| formula | space group | system | experiment | functional | remark | result |
|---|---|---|---|---|---|---|
| La4N4Sc | I4/m | - | - | r²SCAN | the magnetic order is undecided | total magnetic moment per atom 0.06 μB/atom |
| SrUO4 | Pbcm | - | - | PBEsol | - | volume 14.7 Å^3/atom |
| InPb2Sb | I-42d | - | - | r²SCAN+rVV10 | with most of the surface rearranged | elongation of the equilibrium morphology 1.05; flatness of the Wulff construction 1 |
| Ba3SbN | Pnma | (100) surface | - | r²SCAN | - | surface energy σ 0.43 J/m^2 |
| As2O7Zn2 | C2/m | - | - | r²SCAN | - | total magnetic moment per atom 0.00 μB/atom |
| LaRuSb2 | P4/nmm | - | - | r²SCAN+rVV10 | - | volume 25.0 Å^3/atom |
| In6O12W | R-3 | - | - | HSE06 | - | static dielectric constant κ 41.0 |
| MoN | P6_3/mmc | (10-10) surface plane | MoN (phase not stated): work function = 5.33 eV (capacitor top electrode material) | r²SCAN | - | work function φ 4.82 eV |
| Nb2MoO8 | P1 | - | - | r²SCAN | - | volume 14.1 Å^3/atom |
| DyGaPd2 | Pnma | (101) surface plane | - | r²SCAN | on (101), with the saddle 0.84 eV below the gas | r2SCAN activation energy for H2S dissociation from the gas phase 0.00 eV |
| Bi2CaZn | I4/mmm | (107) surface plane | - | r²SCAN | - | surface energy σ 0.45 J/m^2 |
| stannite CuZn2InS4 | I-42m | - | - | an optimally tuned hybrid with spin-orbit coupling | - | calculated energy gap 2.35 eV |